Simulation summary

Formula  Symmetry  System  Theory  BEEF-vdW energy relative to the lower-energy structure reported in its trial [meV per atom]
V2O5  C2/m  compare: structure  BEEF-vdW against the same structure  40